SevenNet-l3i5 (machine-learned potential) gives SnHf2SiO8 in Imm2 an E_form of -2.72 eV/atom. DFT-PBEsol predicts that SiGe5N8 in Cc has an E_form of -0.33 eV/atom. In experiments on ZnSiP2 (I-42d), the formation enthalpy is -123.9 kJ/mol, or -0.321 eV/atom. DFT-PBE gives chalcopyrite ZnSiP2 in I-42d an E_form of -0.33 eV/atom. MACE-MPA-0 (machine-learned potential) predicts that HfNi2Sb in P63/mmc has an E_form of -0.54 eV/atom. SevenNet-l3i5 (machine-learned potential) predicts that NiPd3Pt2Si3 in Amm2 has an E_form of -0.71 eV/atom. DFT-PBEsol gives IrCo2Ni in P3m1 (remark: doubtful) an E_form of 0.08 eV/atom. DFT-PBE predicts that SrNbO3 in P4/mbm (remark: doubtful: it includes the strain energy of another functional's geometry) has an E_form of -2.78 eV/atom. DFT-PBE predicts that HfWSn2Si4O16 in P-4m2 has an E_form of -2.32 eV/atom. DFT-PBEsol predicts that Ti2FeNi3O8 in C2/m has an E_form of -1.74 eV/atom. DFT-PBEsol gives CdZnSnO4 in Pmma an E_form of -1.49 eV/atom. DFT (LDA) gives NbSe2 in P63/mmc (remark: doubtful: it includes the strain energy of another functional's geometry) an E_form of -0.88 eV/atom. DFT-PBE gives Y2GaAlN4 in Cm (remark: doubtful: it includes the strain energy of another functional's geometry) an E_form of -0.99 eV/atom. SevenNet-l3i5 (machine-learned potential) gives NiFe in R-3m an E_form of 0.05 eV/atom. DFT (LDA) predicts that Ga4TeSe3 in Cm (remark: doubtful: it includes the strain energy of another functional's geometry) has an E_form of -0.47 eV/atom. PET-OMat-S (machine-learned potential) gives a two-dimensional (2D) nanosheet of NbWS2Se2 in Cm (layer count 1) (remark: doubtful: it includes the strain energy of another functional's geometry) an E_form of -0.82 eV/atom. MACE-MPA-0 (machine-learned potential) gives ScBiAl2O6 in R3 an E_form of -2.77 eV/atom. DFT (LDA) predicts that a two-dimensional (2D) nanosheet of VHfS4 in P2/m (layer count 1) (remark: doubtful) has an E_form of -1.23 eV/atom. TPSS predicts that Co3Cu in Pm-3m (remark: doubtful: it includes the strain energy of another functional's geometry) has an E_form of 0.12 eV/atom. PET-OMat-S (machine-learned potential) predicts that ScAlN2 in P3m1 has an E_form of -1.49 eV/atom. DFT-PBE gives Pd2GeSi in Pmn21 (remark: doubtful: it includes the strain energy of another functional's geometry) an E_form of -0.48 eV/atom. SevenNet-l3i5 (machine-learned potential) gives ScGaAl2O6 in R3 an E_form of -2.81 eV/atom. DFT-PBE gives IrAuIn4 in R-3m an E_form of -0.20 eV/atom. SevenNet-l3i5 (machine-learned potential) gives Ta2NbRu3 in P4/mmm an E_form of -0.27 eV/atom. DFT-r2SCAN gives LaNi2Si in R-3m an E_form of -0.67 eV/atom. PET-MAD-S 1.6 (machine-learned potential) predicts that ScInN2 in I41/amd has an E_form of -1.06 eV/atom. DFT-PBEsol predicts that Cu3MgCd2P4 in P-42m has an E_form of 0.01 eV/atom. PET-OMat-S (machine-learned potential) predicts that Hf2ZrTiN4 in P2/m has an E_form of -1.79 eV/atom. PET-OMat-S (machine-learned potential) gives a sheet of Sn3GeTe2S2Se4 an E_form of -0.21 eV/atom. DFT-PBE gives PbSnTe2 in R-3m (remark: doubtful: it includes the strain energy of another functional's geometry) an E_form of -0.33 eV/atom. rev-vdW-DF2 predicts that a two-dimensional (2D) nanosheet of W2SeTe3 in C2/m (layer count 1) has an E_form of -0.08 eV/atom. DFT-r2SCAN gives TiMoN in Imma an E_form of -0.91 eV/atom. DFT-r2SCAN predicts that CaPbZrTiO6 in Pm (remark: doubtful: it includes the strain energy of another functional's geometry) has an E_form of -3.06 eV/atom.